Calculated properties

At the r²SCAN level, an O atom (bonded to 2 In, 1 Ga and 1 Zn; 3.25 Å from the defect) at interstitial H (charge -1; as a hydroxyl; nearest metals Zn at 2.3 Å, Ga at 2.3 Å, Ga at 2.5 Å, Ga at 2.6 Å and Zn at 2.9 Å) in InGaZnO₄ in the amorphous phase (remark: such values missed their lab check; a learned potential made the glass; it may ionize in a larger cell; metals trap two of the electrons, and in HSE06 such forms are almost never as stable as charge +1) shows an electric quadrupole coupling constant C_Q of the O-17 nucleus of 1.96 MHz and an asymmetry parameter η of the electric field gradient tensor of 0.40.